We ran r2SCAN+D3(BJ) on In2GaTeSe2 in P3m1, #156 (uniaxial strain ∥ [11-20]: -0.8%) and found that its strain energy is 0.381 meV atom⁻¹ and its uniaxial stress (tension positive) is -0.513 GPa.

When MgCdSe2 in P-4m2, #115 (+0.75% (100) biaxial strain) is calculated with DFT-LDA, the strain energy is 0.645 meV atom⁻¹ and the average in-plane normal stress (+ tensile, − compressive) is 0.596 GPa.

When GaAl3PAs3 in Amm2, #38 (+1.5% (001) biaxial strain) is calculated with GFN1-xTB (tight binding), the strain energy is 2.545 meV atom⁻¹ and the average in-plane normal stress (+ tensile, − compressive) is 1.210 GPa.

We ran MACE-MPA-0 (machine-learned potential) on cubic Cu3N (+2.4% (110) biaxial strain, out-of-plane dimension fixed) and found that its strain energy is 10.86 meV atom⁻¹ and its average in-plane normal stress (+ tensile, − compressive) is 5.039 GPa.

When In2ZrF6 in C2/m, #12 (uniaxial strain ∥ [100]: -2%) is calculated with r2SCAN+SOC, the strain energy is 1.079 meV atom⁻¹ and the uniaxial stress (tension positive) is -0.900 GPa.

We ran r²SCAN on In2P2S2Te5Se in P1, #1 (under uniaxial strain of +1% in the [010] direction, other dimensions fixed) and found that its strain energy is 0.360 meV atom⁻¹ and its uniaxial stress (tension positive) is 0.347 GPa.

We ran vdW-DF3-opt2 on MgS2 in Pa-3, #205 (+2% (001) biaxial strain, out-of-plane dimension fixed) and found that its strain energy is 6.969 meV atom⁻¹ and its average in-plane normal stress (+ tensile, − compressive) is 2.814 GPa.

We ran MEAM (force field) on TiNi2 in Cmcm, #63 (under uniaxial strain of +2% in the [010] direction, other dimensions fixed) (remark: doubtful: it relaxed to a cell whose proportions differ from the given one's by over 8%) and found that its strain energy is 3.327 meV atom⁻¹ and its uniaxial stress (tension positive) is 4.002 GPa.

When zinc-blende ZnSe in F-43m (+1.8% shear strain between [110] and [001]) is calculated with vdW-DF3-opt1, the strain energy is 0.908 meV atom⁻¹ and the stress in shear is 0.703 GPa.

When Cs2ZnF5 in P4/mmm (-2% biaxial strain in the (001) plane) is calculated with GGA-PBEsol, the strain energy is 1.429 meV atom⁻¹ and the average in-plane normal stress (+ tensile, − compressive) is -0.614 GPa.

We ran PET-MAD-S 1.6 (machine-learned potential) on LiAuH2 in R-3m, #166 (uniaxial strain ∥ [0001]: -3%) and found that its strain energy is 2.522 meV atom⁻¹ and its uniaxial stress (tension positive) is -2.606 GPa.

When ZnN6 in C2, #5 (uniaxial strain ∥ [100]: +1%) is calculated with GGA-PBEsol, the strain energy is 0.081 meV atom⁻¹ and the uniaxial stress (tension positive) is 0.196 GPa.

We ran r2SCAN+D3(BJ) on Ca2In2S5 in P-3m1, #164 (+1.6% (0001) biaxial strain, out-of-plane dimension fixed) and found that its strain energy is 4.596 meV atom⁻¹ and its average in-plane normal stress (+ tensile, − compressive) is 1.790 GPa.

We ran BEEF-vdW on InAlAsSb in Pmm2, #25 (under uniaxial strain of +2.4% in the [010] direction, other dimensions fixed) and found that its strain energy is 4.544 meV atom⁻¹ and its uniaxial stress (tension positive) is 1.980 GPa.

When AcSCl in F-43m, #216 (+1% (111) biaxial strain, out-of-plane dimension fixed) is calculated with GGA-PBEsol, the strain energy is 2.104 meV atom⁻¹ and the average in-plane normal stress (+ tensile, − compressive) is 1.272 GPa.

When FeGe2 in I4/mcm (+0.8% biaxial strain in the (110) plane) is calculated with SevenNet-0 (machine-learned potential), the strain energy is 0.515 meV atom⁻¹ and the average in-plane normal stress (+ tensile, − compressive) is 0.641 GPa.

We ran BLYP on HfSiC2 in Pmc21, #26 (-1.2% (001) biaxial strain) and found that its strain energy is 3.000 meV atom⁻¹ and its average in-plane normal stress (+ tensile, − compressive) is -3.021 GPa.

We ran r²SCAN on TaNO in C2/m, #12 (-2.4% (001) biaxial strain) and found that its strain energy is 24.38 meV atom⁻¹ and its average in-plane normal stress (+ tensile, − compressive) is -12.21 GPa.

We ran SevenNet-l3i5 (machine-learned potential) on La2Ag2O5 in C2/m, #12 (-4.5% (100) biaxial strain) and found that its strain energy is 37.92 meV atom⁻¹ and its average in-plane normal stress (+ tensile, − compressive) is -9.171 GPa.

We ran r²SCAN on RuNiAgAl2 in I4mm (+0.75% biaxial strain in the (001) plane) and found that its strain energy is 1.190 meV atom⁻¹ and its average in-plane normal stress (+ tensile, − compressive) is 1.878 GPa.

We ran MACE-MPA-0+D3(BJ) (machine-learned potential) on RbCdIrBr4Cl2 in C2 (+3.6% biaxial strain in the (100) plane) and found that its strain energy is 4.089 meV atom⁻¹ and its average in-plane normal stress (+ tensile, − compressive) is 0.566 GPa.

We ran SOGGA11 on Cd3HgSTe3 in P3m1, #156 (under uniaxial strain of -1.5% in the [11-20] direction, other dimensions fixed) and found that its strain energy is 1.875 meV atom⁻¹ and its uniaxial stress (tension positive) is -0.763 GPa.

When MgZnPb2Br8 in C2/m, #12 (uniaxial strain ∥ [010]: -4.5%) is calculated with rVV10, the strain energy is 7.500 meV atom⁻¹ and the uniaxial stress (tension positive) is -1.802 GPa.

When γ-GaSe in R3m, #160 (uniaxial strain ∥ [1-100]: +0.8%) is calculated with rev-vdW-DF2, the strain energy is 0.401 meV atom⁻¹ and the uniaxial stress (tension positive) is 0.649 GPa.

When Ba3Au2Zn2As4 in P-3m1, #164 (under uniaxial strain of +3% in the [1-100] direction, other dimensions fixed) is calculated with GGA-PBEsol, the strain energy is 7.556 meV atom⁻¹ and the uniaxial stress (tension positive) is 3.133 GPa.

When NbSbP2O10 in P4mm (-0.8% biaxial strain in the (001) plane) is calculated with r²SCAN, the strain energy is 1.905 meV atom⁻¹ and the average in-plane normal stress (+ tensile, − compressive) is -3.295 GPa.

We ran r2SCAN+rVV10 on NiPdAg2O4 in P2/m, #10 (+1% (001) biaxial strain) and found that its strain energy is 1.382 meV atom⁻¹ and its average in-plane normal stress (+ tensile, − compressive) is 1.788 GPa.

We ran rigid-ion Morse (force field) on MgZnO2 in P3m1, #156 (under uniaxial strain of +4.5% in the [0001] direction, other dimensions fixed) and found that its strain energy is 11.41 meV atom⁻¹ and its uniaxial stress (tension positive) is 6.973 GPa.

We ran GGA-PBEsol on NiSi2P3 in Imm2, #44 (uniaxial strain ∥ [100]: +3%) (remark: doubtful) and found that its strain energy is 5.992 meV atom⁻¹.

We ran r2SCAN+rVV10 on shcherbinaite (V2O5) (+1.5% (100) biaxial strain) and found that its strain energy is 2.203 meV atom⁻¹ and its average in-plane normal stress (+ tensile, − compressive) is 1.833 GPa.

When Hg2Mg4SeTe5 in P3m1, #156 (under uniaxial strain of +1.6% in the [11-20] direction, other dimensions fixed) is calculated with r²SCAN, the strain energy is 1.512 meV atom⁻¹ and the uniaxial stress (tension positive) is 0.894 GPa.

We ran MACE-MPA-0 (machine-learned potential) on BaMg5P4 in P-3m1 (+1.5% uniaxial strain along [1-100]) and found that its strain energy is 0.645 meV atom⁻¹ and its uniaxial stress (tension positive) is 0.631 GPa.